compound & symmetry & case & method & remark & result \\
\hline
atomic Cl adsorbed on Al/Cu-terminated η2-CuAl(001) (axes b < c < a) & - & - & optB88-vdW//rev-vdW-DF2 & the same calculation in rev-vdW-DF2 missed its lab check on binding energies & harmonic Gibbs free energy of adsorption at 10 Pa and 200 °C -3.14 eV; harmonic Gibbs free energy of adsorption at 10 Pa and 300 °C -2.95 eV; harmonic Gibbs free energy of adsorption at 10 Pa and 400 °C -2.75 eV \\
diamond-cubic germanium & #227 & Co$_{\mathrm{Ge}}$ center, at the measured lattice, charge -2, spin 3/2, about Td symmetry, nucleus: Ge with 4 Ge at 2.44 to 2.46 Å, 10.11 Å from the atom with the most spin, mean of 12 alike & DFT-HSE06 & - & net spin within the atom's Voronoi cell 0.004 electrons; site-projected net spin of p character (PAW sphere) 0.002 electrons \\
α-cristobalite SiO2(101) with 4.9 single silanols per nm² & - & F atom (in F4P; bonded to P; F-P 1.60 Å; one of 2 alike) of reacted PF5 (split into F4HOP (with OH from the slab, with no bond to the surface) and F (on Si)), coverage 0.61 per nm² & PBEsol ΔSCF on r2SCAN+rVV10 geometries & not checked against measurements; other products may be lower & F 1s core-level shift vs. the mean of the 5 F atoms bonded to P in gas-phase PF$_{5}$ -2.19 eV \\
non-crystalline In–Ga–Zn oxide with [In]:[Ga]:[Zn] = 2:1:3 & - & Zn atom (neighbours O at 1.88, 1.93 and 2.03 Å; H at 1.66 Å; nearest metal Zn at 2.66 Å; 1.66 Å from the defect) at interstitial H (charge -1; as H on metal; nearest metals Zn at 1.7 Å, Zn at 1.8 Å, Zn at 1.9 Å, Ga at 3.5 Å and In at 3.5 Å) & HSE06 ΔSCF on r2SCAN geometries & not checked against measurements; a learned potential made the glass; usually not the lowest form at this charge; includes a lasting rearrangement of the glass; without the cell's charged background, about 0.2 eV higher per unit of positive charge & Zn 2p core-level binding energy shift relative to the Zn average in the defect-free film -0.35 eV \\
Ru & P63/mmc & Cu-Cu pair (Cu on Ru's site), 96-site supercell, 2.63 Å apart, on lattice sites 2.65 Å apart, sharing 4 host neighbours & PBEsol on rescaled r2SCAN geometries & the same calculation in r2SCAN missed its lab check on indium's pairs in Cu and Ag & binding energy E$_{b}$ (positive values indicate an attractive interaction) 0.231 eV \\
C_i near the SiO$_{2}$/Si$_{3}$N$_{4}$ interface & - & 1.3 Å into the amorphous SiO2 from interface 2, bonded to 1 N + 1 O + 1 Si at charge +2, bonded to 1 O + 2 Si at charge -2, Fermi level at the VBM of amorphous Si3N4, against graphite & DFT-HSE06 & one site in one model; its depth differs with its charge; not checked against measurements & E$_{f}$ (q = +2) 2.74 eV; E$_{f}$ (q = +1) 3.25 eV \\
wurtzite Al0.67Sc0.33N with Zn on 4.17% of the cation sites and O on 4.17% of the anion sites & - & stress-free, one quasi-random Al30Sc16Zn2N46O2 cell, uniform polarization reversal through the layered hexagonal structure & r2SCAN+rVV10 & not checked against measurements & polarization reversal barrier 87.6 meV per formula unit; total energy change on polarization reversal with the dopant configuration frozen 7.2 meV per formula unit \\
amorphous In-Ga-Zn oxide (In:Ga:Zn = 3:1:1) & - & O atom (bonded to 3 In and 1 Zn at 1.97 to 2.25 Å), defect-free, quenched sample 5 & HSE06 on r2SCAN geometries & such values missed their lab check; a learned potential made the glass & NQCC C_Q for ¹⁷O 1.59 MHz \\
zinc blende gallium monoarsenide & - & nearest-neighbor C$_{\mathrm{As}}$–S$_{\mathrm{As}}$ pair, charge 0, Cs symmetry, local vibrational mode: the 3rd highest of 3, mainly a stretch of Ga-C & DFT-r2SCAN & - & harmonic vibrational frequency shift on substituting ¹³C for the defect's ¹²C -19.8 cm⁻¹ \\
gallium zinc oxide (amorphous, 2 Ga per 1 Zn) & - & O atom (neighbours Ga at 1.85 Å (which has 4 O), Ga at 1.92 Å (4 O), Ga at 1.96 Å (5 O); 2.21 Å from the defect) at an O vacancy (charge +2; the missing O was bonded to 3 Ga; nearest metals Ga at 2.0 Å, Ga at 2.2 Å, Ga at 2.4 Å, Zn at 3.1 Å and Ga at 3.1 Å), spectrum broadened by 1 eV, photon energies calibrated using the experimental ZnO peak & r2SCAN with a full core hole & such values missed their lab check; a learned potential made the glass & photon energy at which the O K-edge absorption cross section first reaches 0.25 Mb 532.95 eV; E$_{centroid}$ (O K-edge XAS, 528–548 eV) 538.80 eV; E$_{peak}$ (O K-edge XAS, peak 1 of 3) 534.3 eV; photon energy of O K-edge absorption peak 2 of 3 539.7 eV; O K-edge absorption peak energy (3rd of 3 peaks) 543.0 eV \\
O-vacancy defect near the interface between HfO$_{2}$ and GaAs(110) & - & 3.2 Å into the amorphous HfO2 from interface 1, the upper (110) face of GaAs against HfO2, at a site bonded to 4 Hf, Fermi level at the VBM of GaAs, against O2 molecules & DFT-HSE06 & one site in one model; not checked against measurements & E$_{f}$ (q = +1) 5.83 eV; E$_{f}$ (q = 0) 6.27 eV \\
P42/nmc tetragonal ZrO$_{2}$ containing 6.25% strontium and 12.5% niobium on the metal sites & - & zero external stress, random alloy modelled by one Zr$_{26}$Nb$_{4}$Sr$_{2}$O$_{64}$ SQS & HSE06 on r2SCAN+rVV10 geometries & the same calculation in r2SCAN+rVV10 missed its lab check; the tetragonal cell is distorted, and is tetragonal only on average & total energy difference with respect to the polar Pca2_1 polymorph -2.6 meV per formula unit \\
the intermediate in the aqueous cleavage of the Si-O bond of Si(C2H5)(CH3)2-OSiH3 (a cluster model of a silylated oxide or low-k film) by OH⁻ & - & 3 further explicit waters, etchant at 1 mol/L, associative path; at this point: adduct & ωB97M-V/SMD//B3LYP-D4 & - & WBI of the Si–O bond to the leaving group 0.47; net atomic charge of the silicon centre from intrinsic atomic orbitals 1.51 e; q$_{IAO}$(leaving O) -1.05 e \\
copper substituted for molybdenum at the (114)[1$\bar{1}$0] symmetrical tilt grain boundary in C11b-structured MoSi$_{2}$ & - & site of lowest segregation energy, one solute atom per 0.81 nm² & DFT-r2SCAN & - & shortest Cu-Si distance from the solute 2.42 Å; shortest Cu-Mo distance from the solute 2.96 Å; Cu solute charge from Bader analysis -0.15 e; Voronoi cell volume of the Cu solute 14.2 Å^3 \\
K/Ta co-doped perovskite BaTiO$_{3}$ (2 K_Ba + 2 Ta_Ti per 8 f.u.) & - & single SQS, zero stress, space group Cm, pseudocubic a ≤ b ≤ c & PBEsol on r2SCAN+rVV10 geometries & this method missed its lab check & optical dielectric constant along the a axis 5.77; ion-clamped dielectric constant along b 5.77; electronic (ion-clamped) permittivity along c 5.54 \\
normal As–As bond in the vicinity of the GaAs(001)/Al$_{2}$O$_{3}$ interface (GaAs with As termination) & - & 1.0 Å into the GaAs from interface 1, the upper As-terminated (001) face of GaAs against Al2O3, total charge 0, reaction: As-As + NH3 → As-NH2 + H-As & r2SCAN+rVV10 & one path at one site in one model; not checked against measurements & energy barrier from the initial state to the transition state 1.94 eV \\
F on O's site in amorphous In-Ga-Zn oxide (In:Ga:Zn = 1:2:1) & - & - & HISS & a learned potential made the glass; not checked against measurements; a lower hop is often missed; one hop doesn't show how mobile it is & spread (standard deviation) across sites of the lowest one-hop diffusion barrier of F, charge +1 0.38 eV \\
non-crystalline In–Ga–Zn oxide with [In]:[Ga]:[Zn] = 2:1:1 & - & In atom (bonded to 6 O; 2.74 Å from the defect) at interstitial H (charge +1; as a hydroxyl; nearest metals Zn at 2.5 Å, In at 2.5 Å, Ga at 2.7 Å, In at 2.7 Å and In at 2.9 Å) & HSE06 on r2SCAN geometries & such values missed their lab check, which had only other elements; a learned potential made the glass; includes a lasting rearrangement of the glass & QCC C_Q for In-115 182 MHz \\
regular Hf-O bond near the interface of HfO$_{2}$ on In-terminated InAs(001) & - & 3.2 Å into the amorphous HfO2 from interface 1, the upper cation-terminated (001) face of InAs against HfO2, total charge 0, reaction: among the atoms of Hf-O + H2, a step that breaks In-O, In-O, O-Hf, O-Hf, Hf-O and H-H and forms In-O, In-H, O-Hf, O-H, O-Hf, Hf-O and Hf-O & DFT-r2SCAN & one path at one site in one model; a more direct path may be much lower; not checked against measurements & energy barrier from the initial state to the transition state 0.80 eV; reverse reaction barrier 0.46 eV \\
fluorinated monoclinic HfO2(001), with 7.6 bridging F per nm² & - & F atom (in F3Si; bonded to Si, and to Hf of the surface) of reacted SiF4 (split into F3Si (on Hf and O) and F (on Hf)), coverage 0.95 per nm² & r2SCAN ΔSCF on r2SCAN+rVV10 geometries & not checked against measurements; one of several forms of this termination; the surface is metastable, as it has a lower form; other products may be lower & F 1s BE shift (reference: F attached to Si in SiF$_{4}$ vapor) -0.81 eV; initial-state contribution to the fluorine 1s chemical shift from fluorine bonded to silicon in SiF$_{4}$ vapour 0.98 eV; final-state contribution to the F 1s core-level shift relative to F bonded to Si in gas-phase SiF$_{4}$ -1.79 eV \\
amorphous In-Ga-Zn oxide (In:Ga:Zn = 3:2:1) & - & O atom (bonded to 2 In and 1 Ga; 3.44 Å from the defect) at an O vacancy holding one H (charge +1; as H on metal; the missing O was bonded to 2 In, 1 Ga and 1 Zn; nearest metals In at 2.0 Å, In at 2.1 Å, Ga at 2.7 Å, Zn at 2.9 Å and Zn at 3.0 Å) & DFT-r2SCAN & such values missed their lab check; a learned potential made the glass & NQCC C_Q for ¹⁷O 4.03 MHz; EFG tensor asymmetry 0.45 \\
NH$_{3}$* → NH$_{2}$* + H* on Rh(211) already carrying 2.8 × 10¹⁴ CH$_{2}$CHCH$_{2}$/cm² & - & A = 1.07 nm² & rev-vdW-DF2 & not checked against measurements & reaction energy with each species adsorbed separately -0.07 eV \\
amorphous In-Ga-Zn oxide (In:Ga:Zn = 5:1:6) & - & O atom (bonded to 1 In and 2 Zn; 2.66 Å from the defect) at interstitial H (charge -1; as H on metal; nearest metals Zn at 1.7 Å, In at 1.9 Å, Zn at 2.2 Å, Zn at 3.3 Å and In at 3.5 Å) & DFT-r2SCAN & not checked against measurements; a learned potential made the glass; usually not the lowest form at this charge; without the cell's charged background, about 0.2 eV higher per unit of positive charge; with the core hole its sign may differ & O 1s binding energy shift in the initial-state approximation, relative to the O mean in the pristine film -0.64 eV; defect-induced initial-state shift in the O 1s binding energy of the same atom -0.31 eV \\
antipolar Pbca ZrO$_{2}$ (100) slab in vacuum (6 cation layers) & - & indices referred to a 10.1 × 5.3 × 5.1 Å cell, 1 × (2 N substituting for 3 O) per 27 Å² surface cell on each side & r2SCAN on r2SCAN+rVV10 geometries & not checked against measurements; the bare film is only metastable & formation energy from the clean slab per 2 N substituted for 3 O (NH$_{3}$ consumed, H$_{2}$O released, negative if exothermic) 4.966 eV \\
atomic H adsorbed on Ru/Si-terminated CsCl-type RuSi(110) precovered with 8.2 CH3 per nm² & - & A = 0.97 nm² & r2SCAN+rVV10//rev-vdW-DF2 & the same calculation in rev-vdW-DF2 missed its lab check on clean surfaces; the surface itself rearranges & ΔE$_{form}$, H$_{2}$(g) reference -0.01 eV; ΔΔE_ads vs. clean surface (positive = weaker binding) 0.26 eV \\
single Na adatom on the Au(111) surface & - & - & RPBE & the same calculation in r2SCAN+rVV10 missed its lab check on barriers & lowest hopping diffusion barrier 0.020 eV \\
AlSb (F-43m) with S on 1.56% of the Sb sites (2.7×10²⁰ cm⁻³) & - & periodic array of neutral dopants, at the undoped r2SCAN+rVV10 lattice, no spin-orbit coupling & TASK on r2SCAN geometries & not checked against measurements; its carriers are neither clearly free nor bound & L-valley energy relative to the conduction band minimum in the undoped host 0.373 eV; Γ-valley offset from the conduction band edge in the undoped material 0.956 eV \\
12.8 N atoms nm⁻² on initially bare CoSi$_{2}$(111) ending in a Si-Co-Si trilayer & - & reaction NH3(g) → N(surface) + 3/2 H2(g), cell area 1.10 nm² & rev-vdW-DF2//r2SCAN+rVV10 & not checked against measurements; a rebuilt layer, which a real surface needn't reach & mean energy of reaction for building up this coverage from zero -0.42 eV \\
cubic trimolybdenum silicide (Mo$_{3}$Si) & #223 & Pd solute, chemical potentials bounded by the elemental phases or spontaneous vacancy formation, competing compounds not considered & DFT-r2SCAN & this method missed its lab check; this route is in doubt & activation energy for Mo-vacancy-mediated diffusion at equilibrium under Mo-rich conditions, referenced to the most stable site 5.45 eV; Q (V_Mo mechanism, equilibrium, Si-rich, from the most stable site) 3.73 eV \\
nonpolar layered hexagonal Al$_{0.67}$Sc$_{0.33}$N with its layers held flat and titanium substituting for 8.33% of the cations and carbon for 8.33% of the anions & - & zero external stress, random alloy modelled by one Al$_{28}$Sc$_{16}$Ti$_{4}$C$_{4}$N$_{44}$ SQS & r2SCAN+rVV10 & not checked against measurements & a-axis length 3.452 Å; lattice constant c 4.315 Å \\
reactant complex for gas-phase abstraction from Nb(CH$_{3}$O)$_{5}$ by OH to give Nb(CH$_{3}$O)$_{4}$(HCHO) and H$_{2}$O & - & multiplicity: doublet & PBE0-D3(BJ)//ωB97X-D3(BJ) & not checked against measurements & enthalpy change from the free reactants at 298 K -85.8 kJ mol⁻¹ \\
RhSi & Pnma & free-standing 0.84 nm diameter [001] nanowire, 26 atoms per repeat, as Rh13Si13 & RPBE on rescaled r2SCAN geometries & not checked against measurements; partly reconstructed from the ideal cut & formation energy per atom relative to the parent bulk crystal at 0 K 0.723 eV/atom; energy relative to bulk, normalised to the nominal surface area (T = 0 K) 1.75 J/m2 \\